Formula, Symmetry, Case, Theory, a-axis lattice constant [Å], Unit cell dimension c [Å], Density [g/cm^3], Average nearest-neighbor distance ⟨d_NN⟩ [Å], Shortest bond length from Co to its first coordination sphere [Å], Distance from cobalt to the furthest atom in its first coordination sphere [Å]
HfCoNiSi₃, No. 160, ε_biax = -1% in the (0001) plane, DFT-r2SCAN, 3.825, 20.27, 7.377, 2.337, 2.328, 2.571